Simulation summary

| crystal | system | theory | remark | shortest pseudocubic lattice parameter [angstrom] | length of the middle pseudocubic axis [angstrom] | longest pseudocubic lattice constant [angstrom] |
|---|---|---|---|---|---|---|
| polar orthorhombic (Pca21) ZrO2 with Al on 12.5% of the cation sites and compensating vacancies on 3.12% of the O sites | coherent with the (001) plane of the polar phase at +2% biaxial strain, in its own most stable orientation, one SQS supercell (Zr28Al4O62) | LDA | not checked against measurements; the best-oriented polar phase is strongly distorted | 4.925 | 5.084 | 5.273 |
| polar orthorhombic (Pca21) ZrO2 with Ga on 12.5% of the cation sites and compensating vacancies on 3.12% of the O sites | clamped to the polar phase's (111) plane at 0% biaxial strain, in its own lowest orientation, one quasi-random Zr28Ga4O62 cell | LDA | not checked against measurements; the best-oriented polar phase is strongly distorted | 4.993 | 5.042 | 5.195 |
| polar orthorhombic (Pca21) ZrO2 with Lu on 6.25% of the cation sites and compensating vacancies on 1.56% of the O sites | coherent with the (001) plane of the polar phase at -2% biaxial strain, in its own most stable orientation, one SQS supercell (Zr30Lu2O63) | r2SCAN | not checked against measurements | 4.981 | 5.183 | 5.313 |
| Ho-doped tetragonal (P42/nmc) Hf0.5Zr0.5O2 with Ho on 18.8% of cation sites and compensating vacancies on 4.69% of O sites | zero stress, one Hf13Zr13Ho6O61 special quasirandom structure (SQS) | r2SCAN+rVV10 | not checked against measurements; the tetragonal cell is distorted, and is tetragonal only on average; nearer to cubic than to tetragonal | 5.125 | 5.135 | 5.136 |
| antipolar orthorhombic (Pbca) HfO2 doped with 12.5 cat.% Pr, charge-compensated by oxygen vacancies on 3.12% of the O sites | zero stress, one Hf28Pr4O62 special quasirandom structure (SQS) | r2SCAN | not checked against measurements | 5.091 | 5.156 | 5.258 |
| tetragonal Hf0.5Zr0.5O2 (P42/nmc) doped with nitrogen on 3.12% of the anion sites, charge-balanced by oxygen vacancies on 1.56% of the O sites | coherent with the (001) plane of the polar phase at -2% biaxial strain, in its own most stable orientation, one SQS supercell (Hf16Zr16O61N2) | r2SCAN+rVV10 | not checked against measurements | 4.941 | 5.129 | 5.143 |
| tetragonal ZrO2:Ca,W (P42/nmc, 3.12% Ca and 3.12% W relative to all cations) | zero stress, one Zr30CaWO64 special quasirandom structure (SQS) | r2SCAN | not checked against measurements | 5.101 | 5.105 | 5.250 |
| Ba-doped tetragonal (P42/nmc) HfO2 with Ba on 6.25% of cation sites and compensating vacancies on 3.12% of O sites | coherent with the (001) plane of the polar phase at -2% biaxial strain, in its own most stable orientation, one SQS supercell (Hf30Ba2O62) | r2SCAN+rVV10 | not checked against measurements; the tetragonal cell is distorted, and is tetragonal only on average | 4.913 | 5.173 | 5.239 |
| barium- and tungsten-codoped HfO2, space group Pbcn (No. 60), cation-site fractions 3.12% Ba and 3.12% W | zero stress, one Hf30BaWO64 special quasirandom structure (SQS) | r2SCAN | not checked against measurements | 4.922 | 5.236 | 5.749 |
| Mg/W-codoped HfO2 in the antipolar Pbca phase, 3.12 cation% Mg and 3.12 cation% W | zero stress, one Hf30MgWO64 special quasirandom structure (SQS) | r2SCAN+rVV10 | not checked against measurements | 4.983 | 5.042 | 5.209 |
| antipolar orthorhombic (Pbca) ZrO2 doped with 12.5 cat.% Y, charge-compensated by oxygen vacancies on 3.12% of the O sites | coherent with the (111) plane of the polar phase at -2% biaxial strain, in its own most stable orientation, one SQS supercell (Zr28Y4O62) | r2SCAN+rVV10 | not checked against measurements | 5.081 | 5.117 | 5.206 |
| antipolar orthorhombic (Pbca) Hf0.5Zr0.5O2 doped with 12.5 cat.% Tm, charge-compensated by oxygen vacancies on 3.12% of the O sites | zero stress, one Hf14Zr14Tm4O62 special quasirandom structure (SQS) | LDA | not checked against measurements | 5.011 | 5.069 | 5.198 |
| antipolar orthorhombic (Pbca) ZrO2 doped with 6.25 cat.% Ba, charge-compensated by oxygen vacancies on 3.12% of the O sites | coherent with the (001) plane of the polar phase at -2% biaxial strain, in its own most stable orientation, one SQS supercell (Zr30Ba2O62) | r2SCAN+rVV10 | not checked against measurements | 4.955 | 5.209 | 5.316 |
| antipolar orthorhombic (Pbca) ZrO2 doped with 12.5 cat.% La, charge-compensated by oxygen vacancies on 3.12% of the O sites | coherent with the (001) plane of the polar phase at +2% biaxial strain, in its own most stable orientation, one SQS supercell (Zr28La4O62) | r2SCAN+rVV10 | not checked against measurements | 5.066 | 5.243 | 5.380 |
| Pbca-ZrO2 (antipolar orthorhombic polymorph) | on a (011) polar-phase template at 0% epitaxial strain, each phase in its own minimum-energy orientation | r2SCAN | not checked against measurements | 5.044 | 5.099 | 5.286 |
| antipolar orthorhombic (Pbca) Hf0.5Zr0.5O2 doped with 3.12 cat.% Ba, charge-compensated by oxygen vacancies on 1.56% of the O sites | coherent with the (001) plane of the polar phase at +1% biaxial strain, in its own most stable orientation, one SQS supercell (Zr16Hf15BaO63) | LDA | not checked against measurements | 4.944 | 5.049 | 5.269 |
| antipolar orthorhombic (Pbca) HfO2 doped with 12.5 cat.% Al, charge-compensated by oxygen vacancies on 3.12% of the O sites | coherent with the (111) plane of the polar phase at 0% biaxial strain, in its own most stable orientation, one SQS supercell (Hf28Al4O62) | r2SCAN | not checked against measurements | 4.986 | 5.032 | 5.221 |
| tetragonal (P42/nmc) HfO2 with La on 3.12% of the cation sites and P on 3.12% of the cation sites | stress-free, one quasi-random Hf30LaPO64 cell | LDA | not checked against measurements; the tetragonal cell is distorted, and is tetragonal only on average | 5.024 | 5.034 | 5.122 |
| Sc/V-codoped ZrO2 in the antipolar Pbca phase, 9.38 cation% Sc and 9.38 cation% V | zero stress, one Zr26Sc3V3O64 special quasirandom structure (SQS) | PBEsol | not checked against measurements | 4.978 | 5.042 | 5.210 |
| non-polar orthorhombic (Pbcn) ZrO2 with Se on 3.12% of the anion sites | Zr32O62Se2 periodic cell, no epitaxial constraint, relaxed lattice | r2SCAN+rVV10 | not checked against measurements | 5.074 | 5.223 | 5.648 |
| polar orthorhombic (Pca21) HfO2 with Be on 3.12% of the cation sites and compensating vacancies on 1.56% of the O sites | clamped to the polar phase's (001) plane at -2% biaxial strain, in its own lowest orientation, one quasi-random Hf31BeO63 cell | r2SCAN | not checked against measurements | 4.944 | 5.143 | 5.263 |
| tetragonal ZrO2:Si,Ce (P42/nmc, 3.12% Si and 3.12% Ce relative to all cations) | zero stress, one Zr30SiCeO64 special quasirandom structure (SQS) | LDA | not checked against measurements | 5.046 | 5.047 | 5.075 |
| antipolar orthorhombic (Pbca) Hf0.5Zr0.5O2 doped with 6.25 cat.% Tm, charge-compensated by oxygen vacancies on 1.56% of the O sites | zero stress, one Hf15Zr15Tm2O63 special quasirandom structure (SQS) | LDA | not checked against measurements | 4.981 | 5.041 | 5.202 |
| antipolar orthorhombic (Pbca) ZrO2 with Se on 1.56% of the anion sites | Zr32O63Se periodic cell, no epitaxial constraint, relaxed lattice | LDA | not checked against measurements | 5.010 | 5.043 | 5.233 |
| polar orthorhombic (Pca21) HfO2 with Y on 12.5% of the cation sites and compensating vacancies on 3.12% of the O sites | coherent with the (111) plane of the polar phase at +2% biaxial strain, in its own most stable orientation, one SQS supercell (Hf28Y4O62) | LDA | not checked against measurements | 5.060 | 5.087 | 5.211 |
| monoclinic (P21/c) HfO2 with Y on 6.25% of the cation sites and Mo on 3.12% of the cation sites | stress-free, one quasi-random Hf29Y2MoO64 cell | PBEsol | not checked against measurements | 5.109 | 5.189 | 5.282 |
| monoclinic ZrO2, space group P21/c, doped with neodymium (6.25% of cation sites) and containing 1.56% compensating oxygen vacancies | coherent with the (111) plane of the polar phase at +2% biaxial strain, in its own most stable orientation, one SQS supercell (Zr30Nd2O63) | r2SCAN | not checked against measurements | 5.023 | 5.182 | 5.369 |
| polar orthorhombic (Pca21) ZrO2 with Mg on 6.25% of the cation sites and compensating vacancies on 3.12% of the O sites | clamped to the polar phase's (001) plane at 0% biaxial strain, in its own lowest orientation, one quasi-random Zr30Mg2O62 cell | r2SCAN | not checked against measurements; the best-oriented polar phase is strongly distorted | 5.077 | 5.092 | 5.257 |
| Si/Sn-codoped HfO2 in the antipolar Pbca phase, 3.12 cation% Si and 3.12 cation% Sn | zero stress, one Hf30SiSnO64 special quasirandom structure (SQS) | PBEsol | not checked against measurements | 4.982 | 5.045 | 5.200 |
| antipolar orthorhombic (Pbca) HfO2 doped with 12.5 cat.% Sc, charge-compensated by oxygen vacancies on 3.12% of the O sites | coherent with the (111) plane of the polar phase at 0% biaxial strain, in its own most stable orientation, one SQS supercell (Hf28Sc4O62) | r2SCAN | not checked against measurements | 5.038 | 5.067 | 5.217 |
| antipolar Pbca phase of ZrO2 with 6.25% Ce substitution on the cation sublattice | coherent with the (111) plane of the polar phase at +1% biaxial strain, in its own most stable orientation, one SQS supercell (Zr30Ce2O64) | r2SCAN+rVV10 | not checked against measurements | 5.094 | 5.126 | 5.299 |
| antipolar orthorhombic (Pbca) HfO2 doped with 12.5 cat.% Gd, charge-compensated by oxygen vacancies on 3.12% of the O sites | coherent with the (001) plane of the polar phase at -2% biaxial strain, in its own most stable orientation, one SQS supercell (Hf28Gd4O62) | r2SCAN+rVV10 | not checked against measurements | 4.964 | 5.151 | 5.280 |